Calculated properties

quartz (silicon(IV) oxide) (space group P3₂21, no. 154), complex of a substitutional Ga impurity at the Si site and an interstitial H atom, μ_tot(q = -1) = 1 μB, μ_tot(q = -2) = 0 μB, q = -1 in a metastable atomic configuration by HSE06 (remark: one charge is never the lowest (negative U); the pair isn't bound at some charges) -> generalized coordinate change ΔQ, charge states -1/-2 4.30 amu^½ Å, maximum ionic displacement between the -1 and -2 charge states 0.69 Å